{"compound": "Pb4SeTeS2", "space_group": "Cmmm", "method": "HSE06", "remark": "doubtful: it includes the strain energy of another functional's geometry", "energy of mixing from Pb4SeTe3 and Pb4SeS3 in the Cmmm structure [meV/atom]": 41.89}